Calculated properties

formula; case; functional; remark; result
gaseous LuI3; name: lutetium triiodide; binary-encounter-Bethe (BEB) theory on G0W0 levels//ωB97X-D3(BJ); not checked against measurements; "σ_ion (total, electron impact, 70 eV) 20.2 Å²; σ_ion (total, electron impact, 100 eV) 18.6 Å²; σ_ion (total, electron impact, 200 eV) 14.0 Å²; σ_ion (total, electron impact, 500 eV) 8.21 Å²; σ_ion (total, electron impact, 1000 eV) 5.13 Å²"
gaseous WCl5(thf); name: pentachloro(tetrahydrofuran)tungsten; binary-encounter-Bethe (BEB) theory on G0W0 levels//ωB97X-D3(BJ); not checked against measurements; "σ_ion (total, electron impact, 70 eV) 35.2 Å²; σ_ion (total, electron impact, 100 eV) 33.9 Å²; σ_ion (total, electron impact, 200 eV) 26.5 Å²; σ_ion (total, electron impact, 500 eV) 15.4 Å²; σ_ion (total, electron impact, 1000 eV) 9.26 Å²"
gaseous Sn(OH)(Me-amd); name: (N,N'-dimethylacetamidinato)(hydroxo)tin; binary-encounter-Bethe (BEB) theory on G0W0 levels//ωB97X-D3(BJ); not checked against measurements; "σ_ion (total, electron impact, 70 eV) 21.9 Å²; σ_ion (total, electron impact, 100 eV) 21.2 Å²; σ_ion (total, electron impact, 200 eV) 16.8 Å²; σ_ion (total, electron impact, 500 eV) 9.84 Å²; σ_ion (total, electron impact, 1000 eV) 5.95 Å²"
gaseous BCl2(NEt2); name: dichloro(diethylamino)borane; binary-encounter-Bethe (BEB) theory on G0W0 levels//ωB97X-D3(BJ); not checked against measurements; "σ_ion (total, electron impact, 70 eV) 22.2 Å²; σ_ion (total, electron impact, 100 eV) 21.5 Å²; σ_ion (total, electron impact, 200 eV) 16.9 Å²; σ_ion (total, electron impact, 500 eV) 9.78 Å²; σ_ion (total, electron impact, 1000 eV) 5.90 Å²"
gaseous SiCl2(OMe); name: dichloro(methoxo)silicon; binary-encounter-Bethe (BEB) theory on G0W0 levels//ωB97X-D3(BJ); not checked against measurements; "σ_ion (total, electron impact, 70 eV) 14.2 Å²; σ_ion (total, electron impact, 100 eV) 13.7 Å²; σ_ion (total, electron impact, 200 eV) 10.8 Å²; σ_ion (total, electron impact, 500 eV) 6.27 Å²; σ_ion (total, electron impact, 1000 eV) 3.78 Å²"
gaseous YCp2Br; name: bromobis(cyclopentadienyl)yttrium; binary-encounter-Bethe (BEB) theory on Hartree-Fock orbitals with an ωB97M-V threshold; not checked against measurements; "σ_ion (total, electron impact, 70 eV) 29.1 Å²; σ_ion (total, electron impact, 100 eV) 28.1 Å²; σ_ion (total, electron impact, 200 eV) 22.0 Å²; σ_ion (total, electron impact, 500 eV) 12.8 Å²; σ_ion (total, electron impact, 1000 eV) 7.70 Å²"
gaseous P(SH); name: (sulfanyl)phosphorus; binary-encounter-Bethe (BEB) theory on G0W0 levels//ωB97X-D3(BJ); "not checked against measurements; a ground state's spin is unsure"; "σ_ion (total, electron impact, 70 eV) 8.17 Å²; σ_ion (total, electron impact, 100 eV) 7.51 Å²; σ_ion (total, electron impact, 200 eV) 5.49 Å²; σ_ion (total, electron impact, 500 eV) 3.02 Å²; σ_ion (total, electron impact, 1000 eV) 1.78 Å²"
gaseous SnF(NH2); name: amidofluorotin; binary-encounter-Bethe (BEB) theory on G0W0 levels//ωB97X-D3(BJ); not checked against measurements; "σ_ion (total, electron impact, 70 eV) 7.90 Å²; σ_ion (total, electron impact, 100 eV) 7.74 Å²; σ_ion (total, electron impact, 200 eV) 6.25 Å²; σ_ion (total, electron impact, 500 eV) 3.74 Å²; σ_ion (total, electron impact, 1000 eV) 2.28 Å²"
gaseous InMe(NH2)2; name: diamido(methyl)indium; binary-encounter-Bethe (BEB) theory on G0W0 levels//ωB97X-D3(BJ); not checked against measurements; "σ_ion (total, electron impact, 70 eV) 13.7 Å²; σ_ion (total, electron impact, 100 eV) 13.4 Å²; σ_ion (total, electron impact, 200 eV) 10.9 Å²; σ_ion (total, electron impact, 500 eV) 6.61 Å²; σ_ion (total, electron impact, 1000 eV) 4.07 Å²"
gaseous As(SMe)3; name: tris(methanethiolato)arsine; binary-encounter-Bethe (BEB) theory on G0W0 levels//ωB97X-D3(BJ); not checked against measurements; "σ_ion (total, electron impact, 70 eV) 26.3 Å²; σ_ion (total, electron impact, 100 eV) 24.6 Å²; σ_ion (total, electron impact, 200 eV) 18.5 Å²; σ_ion (total, electron impact, 500 eV) 10.3 Å²; σ_ion (total, electron impact, 1000 eV) 6.15 Å²"
gaseous Hf(NMe2)3(SMe); name: tris(dimethylamido)(methanethiolato)hafnium; binary-encounter-Bethe (BEB) theory on G0W0 levels//ωB97X-D3(BJ); not checked against measurements; "σ_ion (total, electron impact, 70 eV) 39.0 Å²; σ_ion (total, electron impact, 100 eV) 37.5 Å²; σ_ion (total, electron impact, 200 eV) 29.3 Å²; σ_ion (total, electron impact, 500 eV) 17.0 Å²; σ_ion (total, electron impact, 1000 eV) 10.2 Å²"
gaseous RuHF; name: fluorohydridoruthenium; binary-encounter-Bethe (BEB) theory on G0W0 levels//ωB97X-D3(BJ); "not checked against measurements; a ground state's spin is unsure"; "σ_ion (total, electron impact, 70 eV) 7.14 Å²; σ_ion (total, electron impact, 100 eV) 7.19 Å²; σ_ion (total, electron impact, 200 eV) 6.10 Å²; σ_ion (total, electron impact, 500 eV) 3.81 Å²; σ_ion (total, electron impact, 1000 eV) 2.37 Å²"
gaseous InOCl; name: chlorooxoindium; binary-encounter-Bethe (BEB) theory on G0W0 levels//ωB97X-D3(BJ); not checked against measurements; "σ_ion (total, electron impact, 70 eV) 9.34 Å²; σ_ion (total, electron impact, 100 eV) 9.25 Å²; σ_ion (total, electron impact, 200 eV) 7.67 Å²; σ_ion (total, electron impact, 500 eV) 4.73 Å²; σ_ion (total, electron impact, 1000 eV) 2.94 Å²"
gaseous InCl2(SMe); name: dichloro(methanethiolato)indium; binary-encounter-Bethe (BEB) theory on G0W0 levels//ωB97X-D3(BJ); not checked against measurements; "σ_ion (total, electron impact, 70 eV) 17.6 Å²; σ_ion (total, electron impact, 100 eV) 16.9 Å²; σ_ion (total, electron impact, 200 eV) 13.3 Å²; σ_ion (total, electron impact, 500 eV) 7.79 Å²; σ_ion (total, electron impact, 1000 eV) 4.74 Å²"
gaseous InCl2(StBu); name: (tert-butanethiolato)dichloroindium; binary-encounter-Bethe (BEB) theory on G0W0 levels//ωB97X-D3(BJ); not checked against measurements; "σ_ion (total, electron impact, 70 eV) 25.9 Å²; σ_ion (total, electron impact, 100 eV) 25.0 Å²; σ_ion (total, electron impact, 200 eV) 19.6 Å²; σ_ion (total, electron impact, 500 eV) 11.5 Å²; σ_ion (total, electron impact, 1000 eV) 6.97 Å²"
gaseous TiCl3(acac); name: (acetylacetonato)trichlorotitanium; binary-encounter-Bethe (BEB) theory on G0W0 levels//ωB97X-D3(BJ); not checked against measurements; "σ_ion (total, electron impact, 70 eV) 29.1 Å²; σ_ion (total, electron impact, 100 eV) 28.4 Å²; σ_ion (total, electron impact, 200 eV) 22.7 Å²; σ_ion (total, electron impact, 500 eV) 13.4 Å²; σ_ion (total, electron impact, 1000 eV) 8.13 Å²"
gaseous Zr(SiMe3)Cl3; name: trichloro(trimethylsilyl)zirconium; binary-encounter-Bethe (BEB) theory on G0W0 levels//ωB97X-D3(BJ); not checked against measurements; "σ_ion (total, electron impact, 70 eV) 28.1 Å²; σ_ion (total, electron impact, 100 eV) 26.8 Å²; σ_ion (total, electron impact, 200 eV) 20.6 Å²; σ_ion (total, electron impact, 500 eV) 11.8 Å²; σ_ion (total, electron impact, 1000 eV) 7.05 Å²"
gaseous TeH(iPr); name: hydrido(isopropyl)tellurium; binary-encounter-Bethe (BEB) theory on G0W0 levels//ωB97X-D3(BJ); not checked against measurements; "σ_ion (total, electron impact, 70 eV) 15.0 Å²; σ_ion (total, electron impact, 100 eV) 14.0 Å²; σ_ion (total, electron impact, 200 eV) 10.6 Å²; σ_ion (total, electron impact, 500 eV) 5.97 Å²; σ_ion (total, electron impact, 1000 eV) 3.56 Å²"
gaseous GeMe3(vinyl); name: trimethyl(vinyl)germane; binary-encounter-Bethe (BEB) theory on G0W0 levels//ωB97X-D3(BJ); not checked against measurements; "σ_ion (total, electron impact, 70 eV) 18.8 Å²; σ_ion (total, electron impact, 100 eV) 18.0 Å²; σ_ion (total, electron impact, 200 eV) 13.8 Å²; σ_ion (total, electron impact, 500 eV) 7.93 Å²; σ_ion (total, electron impact, 1000 eV) 4.76 Å²"
gaseous MoOI2; name: diiodooxomolybdenum; binary-encounter-Bethe (BEB) theory on G0W0 levels//ωB97X-D3(BJ); not checked against measurements; "σ_ion (total, electron impact, 70 eV) 16.9 Å²; σ_ion (total, electron impact, 100 eV) 15.9 Å²; σ_ion (total, electron impact, 200 eV) 12.0 Å²; σ_ion (total, electron impact, 500 eV) 6.87 Å²; σ_ion (total, electron impact, 1000 eV) 4.12 Å²"
gaseous SiF(NMe2); name: (dimethylamido)fluorosilicon; binary-encounter-Bethe (BEB) theory on G0W0 levels//ωB97X-D3(BJ); not checked against measurements; "σ_ion (total, electron impact, 70 eV) 12.3 Å²; σ_ion (total, electron impact, 100 eV) 12.1 Å²; σ_ion (total, electron impact, 200 eV) 9.77 Å²; σ_ion (total, electron impact, 500 eV) 5.81 Å²; σ_ion (total, electron impact, 1000 eV) 3.54 Å²"
gaseous SiF2(OEt); name: ethoxodifluorosilicon; binary-encounter-Bethe (BEB) theory on G0W0 levels//ωB97X-D3(BJ); not checked against measurements; "σ_ion (total, electron impact, 70 eV) 11.6 Å²; σ_ion (total, electron impact, 100 eV) 11.8 Å²; σ_ion (total, electron impact, 200 eV) 10.0 Å²; σ_ion (total, electron impact, 500 eV) 6.21 Å²; σ_ion (total, electron impact, 1000 eV) 3.85 Å²"
gaseous MoOCl(NH2); name: amidochlorooxomolybdenum; binary-encounter-Bethe (BEB) theory on G0W0 levels//ωB97X-D3(BJ); "not checked against measurements; a ground state's spin is unsure"; "σ_ion (total, electron impact, 70 eV) 12.8 Å²; σ_ion (total, electron impact, 100 eV) 12.6 Å²; σ_ion (total, electron impact, 200 eV) 10.1 Å²; σ_ion (total, electron impact, 500 eV) 6.05 Å²; σ_ion (total, electron impact, 1000 eV) 3.69 Å²"
gaseous Sb(SiMe3)Cl2; name: dichloro(trimethylsilyl)antimony; binary-encounter-Bethe (BEB) theory on G0W0 levels//ωB97X-D3(BJ); not checked against measurements; "σ_ion (total, electron impact, 70 eV) 24.9 Å²; σ_ion (total, electron impact, 100 eV) 23.5 Å²; σ_ion (total, electron impact, 200 eV) 17.8 Å²; σ_ion (total, electron impact, 500 eV) 10.0 Å²; σ_ion (total, electron impact, 1000 eV) 5.97 Å²"
gaseous SiCl3(NiPr2); name: trichloro(diisopropylamino)silane; binary-encounter-Bethe (BEB) theory on G0W0 levels//ωB97X-D3(BJ); not checked against measurements; "σ_ion (total, electron impact, 70 eV) 32.3 Å²; σ_ion (total, electron impact, 100 eV) 31.2 Å²; σ_ion (total, electron impact, 200 eV) 24.3 Å²; σ_ion (total, electron impact, 500 eV) 14.1 Å²; σ_ion (total, electron impact, 1000 eV) 8.46 Å²"
gaseous SbMe2(SMe); name: (methanethiolato)dimethylantimony; binary-encounter-Bethe (BEB) theory on G0W0 levels//ωB97X-D3(BJ); not checked against measurements; "σ_ion (total, electron impact, 70 eV) 19.1 Å²; σ_ion (total, electron impact, 100 eV) 17.9 Å²; σ_ion (total, electron impact, 200 eV) 13.4 Å²; σ_ion (total, electron impact, 500 eV) 7.55 Å²; σ_ion (total, electron impact, 1000 eV) 4.50 Å²"
gaseous TaCl4(Me-amd); name: tetrachloro(N,N'-dimethylacetamidinato)tantalum; binary-encounter-Bethe (BEB) theory on Hartree-Fock orbitals with an ωB97M-V threshold; not checked against measurements; "σ_ion (total, electron impact, 70 eV) 28.9 Å²; σ_ion (total, electron impact, 100 eV) 28.2 Å²; σ_ion (total, electron impact, 200 eV) 22.4 Å²; σ_ion (total, electron impact, 500 eV) 13.1 Å²; σ_ion (total, electron impact, 1000 eV) 7.95 Å²"
gaseous LaPhCl2; name: dichloro(phenyl)lanthanum; binary-encounter-Bethe (BEB) theory on G0W0 levels//ωB97X-D3(BJ); not checked against measurements; "σ_ion (total, electron impact, 70 eV) 26.8 Å²; σ_ion (total, electron impact, 100 eV) 25.6 Å²; σ_ion (total, electron impact, 200 eV) 19.8 Å²; σ_ion (total, electron impact, 500 eV) 11.4 Å²; σ_ion (total, electron impact, 1000 eV) 6.82 Å²"
gaseous AlCpCl2; name: dichloro(cyclopentadienyl)aluminium; binary-encounter-Bethe (BEB) theory on G0W0 levels//ωB97X-D3(BJ); not checked against measurements; "σ_ion (total, electron impact, 70 eV) 21.0 Å²; σ_ion (total, electron impact, 100 eV) 20.1 Å²; σ_ion (total, electron impact, 200 eV) 15.5 Å²; σ_ion (total, electron impact, 500 eV) 8.92 Å²; σ_ion (total, electron impact, 1000 eV) 5.36 Å²"
gaseous GeCl2(py); name: dichloro(pyridine)germanium; binary-encounter-Bethe (BEB) theory on G0W0 levels//ωB97X-D3(BJ); not checked against measurements; "σ_ion (total, electron impact, 70 eV) 24.1 Å²; σ_ion (total, electron impact, 100 eV) 23.0 Å²; σ_ion (total, electron impact, 200 eV) 17.8 Å²; σ_ion (total, electron impact, 500 eV) 10.2 Å²; σ_ion (total, electron impact, 1000 eV) 6.14 Å²"
gaseous TiClI; name: chloroiodotitanium; binary-encounter-Bethe (BEB) theory on Hartree-Fock orbitals with an ωB97M-V threshold; not checked against measurements; "σ_ion (total, electron impact, 70 eV) 11.9 Å²; σ_ion (total, electron impact, 100 eV) 11.1 Å²"
gaseous Ga(NH2)(NHtBu)2; name: amidobis(tert-butylamido)gallium; binary-encounter-Bethe (BEB) theory on G0W0 levels//ωB97X-D3(BJ); not checked against measurements; "σ_ion (total, electron impact, 70 eV) 34.5 Å²; σ_ion (total, electron impact, 100 eV) 33.7 Å²; σ_ion (total, electron impact, 200 eV) 27.0 Å²; σ_ion (total, electron impact, 500 eV) 16.1 Å²; σ_ion (total, electron impact, 1000 eV) 9.87 Å²"